## NbN (niobium mononitride) (I4₁md, #109), (110) surface plane, 5.1 Å slab
PBE results
E_surf: 2.7 J/m²

## Ag₃Cd (P6₃/mmc, #194), (0001) surface plane, 7.2 Å slab
RPBE results
remark: doubtful: it includes the strain energy of another functional's geometry
E_surf: 0.4 J/m²

## beta-quartz beryllium fluoride, (101̄1) surface plane, 6.6 Å slab
r2SCAN results
E_surf: 0.7 J/m²

## NbReSi₄ (C2/m, #12), (100) surface plane, 7.9 Å slab
PBE results
E_surf: 1.9 J/m²

## L10 CuNi, (110) surface plane, 7.1 Å slab
r2SCAN results
remark: doubtful: it includes the strain energy of another functional's geometry
E_surf: 2.1 J/m²

## IrNa₄O₄ (I4/m, #87), (001) surface plane, 4.7 Å slab
SevenNet-l3i5 (machine-learned potential) results
E_surf: 0.4 J/m²

## Al₂GaIn₂P₅ (R3m, #160), (112̄0) surface plane, 6.0 Å slab
r2SCAN+SOC results
remark: doubtful: it includes the strain energy of another functional's geometry
E_surf: 0.9 J/m²

## LiSbTe₂ (P3̄m1, #164), (112̄0) surface plane, 8.5 Å slab
r2SCAN+rVV10 results
remark: doubtful: it includes the strain energy of another functional's geometry
E_surf: 0.4 J/m²